AlB2-type yttrium disilicide, Li(Si) center, 1 out of 16 by TM => DOS within ~0.4 eV of EF 0.460 states/eV per atom
HfTaNi6 in P-6m2, hexagonal, neutral V(Ni) center (site 2 of 2), calculated in a cell of 24 atoms by r2SCAN+rVV10 => DOS within ~0.4 eV of EF 0.471 states/eV per atom
Mg3Nb6O11 in P-3m1, trigonal, Mo(Nb) center, 1 out of 12 by vdW-DF-cx (remark: doubtful: it includes the strain energy of another functional's geometry) => substitution energy E_sub 1.35 eV
MnGa6 in Cmcm, orthorhombic, neutral V(Mn) center, calculated in a cell of 28 atoms by DFT-HSE06 => DOS within ~0.4 eV of EF 0.336 states/eV per atom, spin polarisation of the electronic states near the Fermi level -12.40 %, total magnetization of the cell 8.73 μB, largest atomic spin magnetic moment 3.373 μB
HfWO4 (110) in I41md, tetragonal, slab thickness = 9.6 Å by DFT-PBEsol => IP 4.40 eV
TiIrPt2 in P4/mmm by DFT-r2SCAN => unit-cell parameter a 3.858 Å, unit-cell parameter c 3.958 Å
PbSnSSe in Pm, monoclinic, two-dimensional structure, 2-layer-thick film by GAM (remark: doubtful) => IP 4.82 eV
Rh5In7 in I4mm, tetragonal, neutral V(In) center (site 2 of 3), 36-atom supercell, Rh-rich conditions by DFT-PBEsol => defect formation enthalpy ΔHf 1.92 eV
TaNb2MoAs4 in P1 by DFT-r2SCAN => heat of formation -0.62 eV/atom
NbPd2 in Immm, orthorhombic, W(Nb) center, 11.1% W substitution by DFT-PBEsol => DOS within ~0.4 eV of EF 0.614 states/eV per atom
CsTaAs2O8 in C2/m by DFT-r2SCAN => calculated band gap 3.61 eV
Mg2Cd2ZnTe5 in Cm, monoclinic, Sb(Te) center (site 1 of 5), 1 out of 15 by DFT-r2SCAN => unit-cell parameter a 7.850 Å, unit-cell parameter b 4.537 Å, unit-cell parameter c 18.89 Å, doped-site bond distance d_avg, averaged over the 4 nearest neighbours 2.771 Å, relative change in mean atomic volume 0.033 %
CaRuCoSi2 in I-4m2, neutral Co interstitial, 25-atom cell by r2SCAN+rVV10 => DOS within ~0.4 eV of EF 0.500 states/eV per atom
Zr3NbC4 in Cmmm by DFT-PBEsol => DOS within ~0.4 eV of EF 0.250 states/eV per atom
anti-ReO3 copper nitride, Be(Cu) center, 1 out of 24 by DFT (LDA) => calculated energy of the lowest unoccupied state relative to the highest occupied state 0.000 eV, calculated largest gap near EF 0.970 eV [experimental value: undoped Cu3N (Pm-3m): band gap = 1.75 eV]
HfCo2Al5 in I4/mmm by DFT-PBEsol => DOS within ~0.4 eV of EF 0.450 states/eV per atom
L12 MnPt3 in Pm-3m, Mg substituting for Mn, 1 in 8 by DFT-HSE06 => DOS within ~0.4 eV of EF 0.503 states/eV per atom, spin polarisation of the electronic states near the Fermi level 8.41 %, total magnetization of the cell 35.03 μB, largest atomic spin magnetic moment 4.312 μB
Zr4CuSe4S4 in F-43m, (001) surface, 15.6 Å film by r2SCAN+SOC (remark: doubtful: it includes the strain energy of another functional's geometry) => specific surface energy 0.47 J/m2
iridium in I4/mmm, tetragonal, Re(Ir) center, 1 out of 36 by WC => DOS within ~0.4 eV of EF 0.930 states/eV per atom
ZrAgAl (11-20) in P-6m2, hexagonal, slab thickness = 9.0 Å by DFT-r2SCAN => DOS within ~0.2 eV of EF 0.887 states/eV per atom
Mn2Fe3Ga3 in Pmmm, orthorhombic, neutral C(i) center, calculated in a cell of 32 atoms by DFT (LDA) (remark: doubtful) => total magnetization of the cell 42.55 μB
ZrIBr2 in Ama2, Te substituting for I, 1 in 8 by DFT (LDA) => DOS within ~0.4 eV of EF 0.411 states/eV per atom
Ta2Cr2MoFe in C2/m by DFT (LDA) => calculated band gap 0.00 eV
Ba2AgGa3 in Fmmm, orthorhombic, Rb(Ba) center (next to 2 Ag and 10 Ga), 1 out of 8 by DFT-HSE06 => DOS within ~0.4 eV of EF 0.550 states/eV per atom